Computed values

Q: What does r2SCAN meta-GGA give for Y₆C₂Se₂S [C2/m, #12]?
A: The elastic stiffness constant C11 is 176 GPa, the elastic stiffness constant C12 is 45.6 GPa, the elastic stiffness constant C13 is 50.8 GPa, the elastic stiffness constant C22 is 171 GPa, the elastic stiffness constant C23 is 50.6 GPa and the elastic stiffness constant C33 is 141 GPa.

Q: What does HSE06 hybrid DFT give for NaCuZnF₆ [P3̄1c, #163]?
A: The computed energy band gap is 3.82 eV.

Task: estimate the r2SCAN+rVV10 result for C₁₃H₂₃BrO [P2₁, #4].
Answer: ⟨V_Bader⟩(C) 7.8 Å^3, ⟨V_Bader⟩(H) 6.7 Å^3, ⟨V_Bader⟩(O) 15.5 Å^3 and ⟨V_Bader⟩(Br) 34.8 Å^3

Task: estimate the r2SCAN+U+rVV10 result for RbSrCo2Br8 [P-1].
Answer: average electron effective mass 24.00 m₀